{"compound": "Co₂AuSn₄", "space_group": "R3̄m", "method": "MACE-MPA-0 (machine-learned potential)", "formation energy [eV per atom]": -0.1}
{"compound": "Ba₂NiPd₃P₈", "space_group": "P4̄m2", "method": "DFT-PBEsol", "formation energy [eV per atom]": -0.7}
{"compound": "CsI₂Br", "space_group": "Pnma", "method": "PET-MAD-S 1.6 (machine-learned potential)", "formation energy [eV per atom]": -1.2}
{"compound": "NbSnTeS₂Se", "space_group": "Cm", "method": "DFT (LDA)", "remark": "doubtful: it includes the strain energy of another functional's geometry", "formation energy [eV per atom]": -0.5}